With GGA-PBEsol, we obtain for the (100) surface plane of RuIr (C2/m) (17.5 Å thick layer) a mean distance to the nearest neighbour of 2.643 Å, a distance between the film's outermost nuclei of 15.23 Å and a shortest distance between two atoms of 2.607 Å.